Computed values

1. adsorbate-free Cu(111), surface Cu atom (bonded to 9 Cu, and to Si of the adsorbate; level with the adsorbate-free surface's top heavy atom; Cu-Cu 2.50 to 2.59 Å, Cu-adsorbate Si 2.76 Å) beside reacted SiH3Cl (split into ClH2Si (on Cu) and H (on Cu)), adsorption density 1.14 nm⁻²: r2SCAN on r2SCAN+rVV10 geometries (remark: other products may be lower) ground-state partial charge on Cu from Bader analysis 0.08 e, Bader charge on Cu in the core-hole state, including the charge of the hole 0.58 e